1. Bi8TiF6 (No. 1), wavelength: 193: HSE06 193 nm refractive index calculated with the HSE06 hybrid functional 0.91, HSE06 birefringence at 193 nm 0.239
2. Fe2TeO6 (No. 136), wavelength: 193: HSE06 193 nm refractive index calculated with the HSE06 hybrid functional 1.96, HSE06 birefringence at 193 nm 0.166
3. ZnBeSiTe4 (No. 82), wavelength: 193: HSE06 193 nm refractive index calculated with the HSE06 hybrid functional 1.97, HSE06 birefringence at 193 nm 0.018
4. Li3LuAt6 (No. 12), wavelength: 193: HSE06 193 nm refractive index calculated with the HSE06 hybrid functional 2.49, HSE06 birefringence at 193 nm 0.377
5. MoO3 (No. 161), wavelength: 193: HSE06 193 nm refractive index calculated with the HSE06 hybrid functional 1.62, HSE06 birefringence at 193 nm 0.554
6. Li3LaAt6 (No. 12), wavelength: 193: HSE06 193 nm refractive index calculated with the HSE06 hybrid functional 2.35, HSE06 birefringence at 193 nm 0.379